* Mn₃Cr₃O₈ (space group #166): r2SCAN (remark: not the ground state) magnetic moment 1.64 μB/atom
* NiAs-type MnSb (space group #194): revPBE (remark: not the ground state) magnetic moment 0.00 μB/atom; vs experiment: saturation moment per atom = 1.8 μB (NiAs type)
* V2MoN3 (space group Immm), on the lattice of Ti2MoN3: r2SCAN (remark: doubtful) magnetic moment 0.33 μB/atom
* ZrVS₄ (space group #187): HSE03 (remark: doubtful) magnetic moment 0.18 μB/atom
* KCrS₂ (space group #166): r2SCAN magnetic moment 0.75 μB/atom
* Re₂SSeTe₂ (space group #156), same cell size and shape as W₂SSeTe₂: LAK magnetic moment 0.33 μB/atom
* TaCo₂Al (space group #123): r2SCAN magnetic moment 0.50 μB/atom; vs experiment: TaCo2Al (L2_1, Fm-3m): saturation moment per atom = 0.375 μB
* Nd₂CuO₄ (space group #139): LDA (VWN) magnetic moment 0.80 μB/atom
* FeCo₂Pd (space group #99), biaxially strained by +3.6% in the (110) plane, cell otherwise fixed: PW91 magnetic moment 1.68 μB/atom
* Cs₄MnNi₃F₁₂ (space group #166): r2SCAN magnetic moment 0.55 μB/atom
* Ni₂WO₆ (space group #136): r2SCAN magnetic moment 0.22 μB/atom
* La₂CoP₂Se (space group #187): PBEsol magnetic moment 0.50 μB/atom